Calculated properties

compound & space group & case & functional & remark & result \\
\hline
Nb$_{10}$CuRh & C2/m & - & GGA-PBEsol & - & average volume per atom 16.7 Å³ per atom \\
Y$_{6}$CoBr$_{10}$ & P$\bar{1}$ & (001) surface, 8.4 Å thick & HSE & - & max. atomic spin moment m$_{s}$ 1.071 μ_B \\
SrMg$_{2}$ScAu$_{4}$ & R$\bar{3}$m & neutral antisite gold on the magnesium sublattice (AuMg), 32-atom simulation cell & GGA-PBEsol & - & mean outward displacement of first-shell atoms from the defect site 0.098 Å; largest displacement of a host atom 0.382 Å \\
Ni$_{2}$AgCu$_{5}$ & Pmm2 & (110) surface, 10.4 Å thick & HSE & doubtful: it includes the strain energy of another functional's geometry & surface energy σ 1.27 J m-2 \\